PdNi (C2/m) by MEAM (force field) → isotropic shear modulus μ (Hill approximation) 61.50 GPa, Young's modulus E in the Hill approximation 166.3 GPa, Poisson's ratio (Voigt–Reuss–Hill average) 0.352, polycrystalline longitudinal sound velocity 5.067 km s⁻¹, polycrystalline shear wave velocity 2.420 km s⁻¹, Debye characteristic temperature from elastic data 344.1 K
Sn2Ge3SiN8 (C2/m) by MACE-MPA-0 (machine-learned potential) → isotropic shear modulus μ (Hill approximation) 120.9 GPa, Young's modulus E in the Hill approximation 299.6 GPa
fcc Li by PET-OMAD-S (machine-learned potential) → isotropic shear modulus μ (Hill approximation) 6.42 GPa, Young's modulus E in the Hill approximation 16.61 GPa, elastic stiffness constant C11 17.18 GPa, elastic stiffness constant C12 11.55 GPa, elastic stiffness constant C44 11.04 GPa, Poisson's ratio (Voigt–Reuss–Hill average) 0.294; vs measured: Li (Im-3m): Poisson's ratio 0.3734 (298 K, quasi-isotropic); Li (bcc, Im-3m): Young's modulus 11.47 GPa (83 K); Li (β (bcc, A2), Im-3m): shear modulus 4.2 GPa
BaAl2TiO6 (P4/mmm) by MACE-MPA-0 (machine-learned potential) → isotropic shear modulus μ (Hill approximation) 81.10 GPa, Young's modulus E in the Hill approximation 210.1 GPa, elastic stiffness constant C11 279.6 GPa, elastic stiffness constant C12 154.0 GPa, elastic stiffness constant C13 96.06 GPa, elastic stiffness constant C33 292.4 GPa